polar orthorhombic (Pca21) Hf₀.₅Zr₀.₅O₂ with Ge on 6.25% of the cation sites, film constrained in plane to the (111) net of the polar phase, biaxially strained by +1%, own lowest-energy orientation, alloy modeled by one Hf₁₅Zr₁₅Ge₂O₆₄ SQS
functional: r2SCAN+rVV10
average Bader charge per Ge atom: 2.52 e
average Bader charge per Hf atom: 2.73 e
average Bader charge per Zr atom: 2.69 e
average Bader charge per O atom: -1.35 e

orthorhombic antipolar ZrO₂ (space group No. 61, Pbca) containing germanium on 6.25% of its cation sites, film constrained in plane to the (001) net of the polar phase, biaxially strained by +3%, own lowest-energy orientation, alloy modeled by one Zr₃₀Ge₂O₆₄ SQS
functional: r2SCAN+rVV10
average Bader charge per Ge atom: 2.45 e
average Bader charge per Zr atom: 2.69 e
average Bader charge per O atom: -1.34 e